Simulation summary

Formula & Space group & Theory & Remark & κL,max/κL,min (r2SCAN, 300 K) & Lattice thermal conductivity along the least conductive direction at room temperature (r2SCAN) [W/(m K)] & r2SCAN BTE lattice thermal conductivity at room temperature, averaged over x, y and z [W/(m K)] \\
\hline
CdMn5Al4As4Se6 & R3m & Boltzmann equation in r2SCAN & without scattering by spins & 2.5 & 3.68 & 7.44 \\